an MFM capacitor at V = 0 (film: Pca21 HfO2 (001), both electrodes: TiN (111) with Ti termination) (8 cation planes thick, rock-salt TiN strained to fit the film, abrupt single-domain model, polarization counted from cubic fluorite, with 1/2 O added and 1/2 H added for each outermost cation at its top interface) was studied in spin-polarized r²SCAN+rVV10 on geometries relaxed without spin (remark: not checked against measurements), where its energy difference between the polarities (polarized up minus down) equals -0.32 J/m².
Within DD-PBE0 on HSE06 geometries, the B–In complex (B_Ga–In_Ga) in wurtzite GaN (charge +1, spin 1/2, about C1 symmetry, nucleus: Ga with 4 N at 1.93 to 1.95 Å, 1.93 Å from the atom with the most spin, the lower in isotropic coupling's size of 2 such) (remark: the isotropic part lacks core polarization) is found to have an isotropic ⁶⁹Ga hyperfine coupling a of -94.6 MHz and an axial ⁶⁹Ga hyperfine coupling b (A∥ = a + 2b) of -0.83 MHz.
Within HSE06 ΔSCF, a Si atom (bonded to 4 O at 1.57 to 1.71 Å; 3.2 Å from the defect's centre; 2.0 Å into the amorphous SiO2 from the interface) at a Si dangling bond (backed by three C) (charge +1; 0.6 Å into the 4H-SiC from the interface) in a stack of SiO2/4H-SiC(1-100) interface (remark: atoms' shifts narrowly missed their lab check; one small model of the interface; the frozen core made Si's shifts 12% too large in test molecules; includes this model's interface dipole) is found to have a core-level Si 2p binding-energy shift (relative to the mean line inside the 4H-SiC without the defect) of 3.24 eV.
An Er atom occupying a Cd lattice site (Er_Cd) in sphalerite-type CdTe was studied in r²SCAN+rVV10, where its Bader charge of the Er atom (defect charge +1) equals 1.77 e.
Within r2SCAN, an O atom (bonded to 2 Ga and 2 Zn; 3.29 Å from the defect) at interstitial H (charge -1; as a hydroxyl; nearest metals Zn at 2.2 Å, Zn at 2.5 Å, Ga at 2.7 Å, Ga at 2.8 Å and Ga at 3.0 Å) in amorphous Ga-Zn mixed oxide with a molar Ga-to-Zn ratio of 1:1 (remark: such values missed their lab check; a learned potential made the glass; metals trap two of the electrons; the sign means little, as η is near 1) is found to have a quadrupole coupling C_Q of ¹⁷O of -2.96 MHz and a field-gradient asymmetry η of 0.91.
Within harmonic transition-state theory on rev-vdW-DF2, the step in which adsorbed CH3C(O)2CHC(O)O and adsorbed O react to give adsorbed CH3C(O)2CC(O)O and adsorbed OH on Rh(100) (remark: this method missed its lab check on barriers) is found to have a log10 of the forward rate constant in s⁻¹ (200 °C, per site at unit coverages) of -3.7, a log10 of the forward rate constant in s⁻¹ (300 °C, per site at unit coverages) of -0.8, a log10 of the forward rate constant in s⁻¹ (400 °C, per site at unit coverages) of 1.2 and a log10 of the backward rate constant in s⁻¹ (300 °C, per site at unit coverages) of -0.3.
the gas-phase reaction Hf(MeCp)2(CH3)2 + cyclo[NHSiH2NHSiH2] → Hf(NHSiH2NHSiH2CH3)(MeCp)2(CH3) (second reactant: a molecular model of a silazane ring of two Si; surface modeled: silicon nitride) was studied in r²SCAN-D4//ωB97X-D3(BJ) (remark: not checked against measurements; a structure keeps a stray imaginary mode), where its reaction enthalpy at 298 K equals -155.2 kJ/mol.
A Ga atom (bonded to 4 O; 3.82 Å from the defect) at an O vacancy (charge 0; the missing O was bonded to 1 In, 1 Ga and 1 Zn; nearest metals Ga at 1.5 Å, In at 1.8 Å, Zn at 2.5 Å, Ga at 3.3 Å and Ga at 3.5 Å) in amorphous 1:4:1 indium-gallium-zinc oxide was studied in HSE06 on r²SCAN geometries (remark: such values missed their lab check; a learned potential made the glass), where its quadrupole coupling C_Q of ⁷¹Ga equals 24.3 MHz.
Within HSE06 on r²SCAN geometries, an O atom (bonded to 1 In and 2 Ga; 2.81 Å from the defect) at an O vacancy holding two H (charge +2; as one H on metal and a hydroxyl; the missing O was bonded to 2 In and 1 Ga; nearest metals Ga at 1.8 Å, In at 2.1 Å, In at 2.5 Å, Ga at 2.9 Å and Zn at 3.1 Å) in amorphous In-Ga-Zn oxide (In:Ga:Zn = 2:3:1) (remark: such values missed their lab check; a learned potential made the glass) is found to have a quadrupole coupling C_Q of ¹⁷O of 5.95 MHz.
The Te–vacancy complex (Te_P–V_Ga) in cubic GaP (charge -1, spin 1/2, about Cs symmetry, nucleus: P with 4 Ga at 2.36 to 2.38 Å, 3.79 Å from the atom with the most spin, mean of 2 alike) was studied in r²SCAN on HSE06 geometries (remark: the isotropic part lacks core polarization), where its isotropic ³¹P hyperfine coupling a equals 49.2 MHz and its axial ³¹P hyperfine coupling b (A∥ = a + 2b) equals 18.4 MHz.
Within r2SCAN, diffusion of the interstitial C along the coincidence interface of NiAl(110) with Si-terminated 3C-SiC(111) (surface cell ratio 10:14, misorientation 10.9°, ε1 = 1.4% and ε2 = -0.6% in SiC) (remark: this method missed its lab check; an idealized interface) is found to have a segregation energy from the same defect in bulk NiAl (negative if bound) of -2.25 eV.
Within r2SCAN, C-substituted GaAlAs2 (P-4m2, 12.5% of the Ga sublattice, dopant concentration 1.4×10²¹ cm⁻³) (ordered alloy, neutral dopants in a periodic supercell, undoped r2SCAN lattice parameters, -42m site symmetry) (remark: not checked against measurements) is found to have a mean nearest-neighbor distance of C of 2.165 Å, a displacement of C from the lattice site of 0.00 Å and a mean nearest-neighbor distance of the replaced atom in the undoped host of 2.460 Å.
An O atom (bonded to 1 In and 2 Ga; 3.26 Å from the defect) at an O vacancy (charge 0; the missing O was bonded to 2 In and 1 Ga; nearest metals Ga at 1.6 Å, In at 2.0 Å, In at 2.6 Å, In at 3.1 Å and In at 3.4 Å) in amorphous In-Ga mixed oxide with a molar In-to-Ga ratio of 2:1 was studied in HSE06 on r²SCAN geometries (remark: such values missed their lab check; a learned potential made the glass), where its quadrupole coupling C_Q of ¹⁷O equals 4.63 MHz.
gaseous TiCp(OMe)3 (name: (cyclopentadienyl)trimethoxotitanium) was studied in binary-encounter-Bethe (BEB) theory on G0W0 levels//ωB97X-D3(BJ) (remark: not checked against measurements), where its electron-impact ionization rate coefficient (Maxwellian electrons, kT = 2 eV) equals 8.8e-16 m³/s, its electron-impact ionization rate coefficient (Maxwellian electrons, kT = 3 eV) equals 6.6e-15 m³/s, its electron-impact ionization rate coefficient (Maxwellian electrons, kT = 5 eV) equals 4.1e-14 m³/s and its electron-impact ionization rate coefficient (Maxwellian electrons, kT = 10 eV) equals 2.1e-13 m³/s.
A Ti atom occupying an Al lattice site (Ti_Al) in wurtzite AlN [P63mc, #186] (charge -1, spin 1, about C3v symmetry, nucleus: Al with 4 N at 1.84 to 1.92 Å, 3.22 Å from the atom with the most spin, mean of 3 alike) was studied in HSE06 (remark: the isotropic part lacks core polarization), where its isotropic ²⁷Al hyperfine coupling a equals 2.52 MHz and its axial ²⁷Al hyperfine coupling b (A∥ = a + 2b) equals -0.29 MHz.
HI* → H* + I* on Si-terminated NbSi2(10-12) with 9.8 Si/nm² preadsorbed (1.53 nm² surface supercell) was studied in rev-vdW-DF2 (remark: this method missed its lab check on clean surfaces' barriers; no saddle, as the path falls straight to the products; the top lies below the separated reactants or products), where its energy of the proposed path's top above the separately adsorbed products equals 1.54 eV and its energy of the proposed path's top relative to the gas-phase reactant equals -0.41 eV.
A Zn atom (bonded to 4 O; 3.92 Å from the defect) at an O vacancy (charge +2; the missing O was bonded to 1 In, 1 Ga and 1 Zn; nearest metals In at 2.2 Å, Ga at 2.3 Å, Zn at 2.4 Å, Zn at 3.2 Å and Zn at 3.3 Å) in amorphous In-Ga-Zn oxide (In:Ga:Zn = 1:1:2) was studied in LAK on r²SCAN geometries (remark: such values missed their lab check; a learned potential made the glass), where its quadrupole coupling C_Q of ⁶⁷Zn equals 8.4 MHz.
Within HSE06 on r²SCAN geometries, an O atom (bonded to 3 In; 2.68 Å from the defect) at interstitial H (charge -1; as a hydroxyl; nearest metals In at 2.5 Å, In at 2.6 Å, In at 2.6 Å, In at 2.8 Å and In at 2.9 Å) in amorphous In-Zn oxide (In:Zn = 5:1) (remark: such values missed their lab check; a learned potential made the glass; it may ionize in a larger cell; metals trap two of the electrons, and in HSE06 such forms are almost never as stable as charge +1) is found to have a quadrupole coupling C_Q of ¹⁷O of 5.66 MHz.
Within r²SCAN with HSE06 band edges, a Cd atom occupying a Nb lattice site (Cd_Nb) in B-Nb2O5 (remark: the host's gap is unsure; the carriers probably lie mostly on the host's atoms) is found to have a transition level above valence band (+1/-3) of 1.53 eV and a transition level below conduction band (+1/-3) of 2.53 eV.
Within r²SCAN+rVV10 on rescaled PBEsol geometries, the square-microfaceted, densely packed step (type A) on the (111) surface, terminated by Ti atoms, of TiN [Fm-3m, #225] (unreconstructed single-layer step, vicinal (112) surface, terrace width 6.9 Å, most stable edge termination in PBEsol at mid-range chemical potentials, lowest-coordinated atom 3-fold N, excess of 1.3 N atoms per period relative to bulk plus terraces) (remark: this method missed its lab check; a single point with large forces left, so relaxing it would change the energy; run without spin, though a magnetic state lies lower; the unreconstructed terrace may be unstable against steps) is found to have a step formation energy per period (chemical potentials midway between the pure elements' limits) of -1041 meV, a step formation energy per length (chemical potentials midway between the pure elements' limits) of -347.7 meV/Å, a step formation energy per period (Ti-rich, at pure Ti's chemical potential) of 1686 meV and a step formation energy per period (N-rich, at pure N's chemical potential) of -3768 meV.
gaseous GeEtCl (name: chloro(ethyl)germanium) was studied in G0W0@ωB97X-D3(BJ)//ωB97X-D3(BJ) (remark: not checked against measurements), where its binding energy of occupied level 9 (counted from the highest, with levels of like energy grouped) equals 20.7 eV, its binding energy of occupied level 10 (counted from the highest, with levels of like energy grouped) equals 24.3 eV and its binding energy of occupied level 11 (counted from the highest, with levels of like energy grouped) equals 24.6 eV.
Within PBEsol ΔSCF on r²SCAN+rVV10 geometries, a Cl atom (in Cl3Ti; bonded to Ti) of the adsorbed product of the step TiCl4 → TiCl3* + Cl* on clean (110) face of TiO2 in the rutile structure (adsorbate coverage of 0.87 per nm²) (remark: not checked against measurements; the product may have lower forms) is found to have a core-level Cl 2p3/2 binding-energy shift (relative to Cl bonded to Ti in gaseous TiCl4) of -1.90 eV.
Within r2SCAN, Zn2SnO4 (P4122) with Mo at 3.12% of the Zn positions and a dopant density of 7.7×10^20 cm^-3 (ordered neutral dopants, site coordinated by 6 O, undoped-host r2SCAN lattice) (remark: the same calculation in HSE06 missed its lab check) is found to have a change from spin-orbit coupling in the optical effective mass (undoped host with as many electrons in rigid bands) of 0.0 %.
the bilayer of WSSe (S-W-Se from the bottom) over WSSe (Se-W-S from the bottom) along the sliding path from AbA BcB to AbA CaC (anion sites in capitals, lowest plane first, at a biaxial strain of +2%) was studied in LDA (remark: the same calculation in r2SCAN+rVV10 missed its lab check), where its width of a shear domain wall (Frenkel-Kontorova model) equals 3.53 nm.